Computed values

When SrSbS$_2$Cl [C2/m, #12] is calculated with r2SCAN+SOC, the hole mass (harmonic mean over directions) is 2.372 m_e.
We ran LAK on GaBAsSb [Cc, #9] and found that its hole mass (harmonic mean over directions) is 0.159 m_e.
We ran rMGGAC on zirconium platinum germanide (ZrPtGe) [F-43m, #216] and found that its hole mass (harmonic mean over directions) is 0.394 m_e.
We ran DFT (LDA) on MgCu2SiSSe3 [Cm] and found that its hole mass (harmonic mean over directions) is 0.379 m_e.